Computed values

* HgSbAs [R3m]: r2SCAN+rVV10 (remark: with most of the surface rearranged) elongation of the equilibrium shape 1, flatness of the equilibrium shape 1.647, share of the equilibrium shape on its main form of face 34 %, mean surface energy of the equilibrium shape 0.34 J/m², formation energy of a 5 nm particle 0.150 eV per atom
* Mn4ZrYGe4 [P4/mmm]: DFT (r2SCAN) elongation of the equilibrium shape 1, flatness of the equilibrium shape 1.31, mean surface energy of the equilibrium shape 1.04 J/m², formation energy of a 5 nm particle -0.333 eV per atom
* L12 GaFe3 [Pm-3m]: DFT (r2SCAN) elongation of the equilibrium shape 1, flatness of the equilibrium shape 1, share of the equilibrium shape on its main form of face 49 %, mean surface energy of the equilibrium shape 2.118 J/m², formation energy of a 5 nm particle 0.075 eV per atom, sphericity of the equilibrium shape 0.95
* Hf3Sc5N8 [R-3m]: DFT (r2SCAN) elongation of the equilibrium shape 1, flatness of the equilibrium shape 1, share of the equilibrium shape on its main form of face 100 %, mean surface energy of the equilibrium shape 1.56 J/m², formation energy of a 5 nm particle -1.987 eV per atom, sphericity of the equilibrium shape 0.81
* FeCoB [Fmmm]: DFT (r2SCAN) elongation of the equilibrium shape 1.044, flatness of the equilibrium shape 1.03, mean surface energy of the equilibrium shape 2.63 J/m², formation energy of a 5 nm particle -0.031 eV per atom, sphericity of the equilibrium shape 0.96
* GeNbTe6 [C2/m]: r2SCAN+rVV10 elongation of the equilibrium shape 1.33, flatness of the equilibrium shape 1.73, share of the equilibrium shape on its main form of face 29 %, mean surface energy of the equilibrium shape 0.29 J/m², formation energy of a 5 nm particle -0.155 eV per atom, sphericity of the equilibrium shape 0.83
* PaSr2O4 [Pbam]: r2SCAN+rVV10 elongation of the equilibrium shape 1.13, flatness of the equilibrium shape 1.1, share of the equilibrium shape on its main form of face 47 %, mean surface energy of the equilibrium shape 0.88 J/m², formation energy of a 5 nm particle -3.318 eV per atom, sphericity of the equilibrium shape 0.93
* Ti9O2N4 [P-3c1]: DFT (r2SCAN) (remark: with most of the surface rearranged) elongation of the equilibrium shape 1.12, flatness of the equilibrium shape 1, mean surface energy of the equilibrium shape 2.15 J/m², formation energy of a 5 nm particle -1.659 eV per atom, sphericity of the equilibrium shape 0.95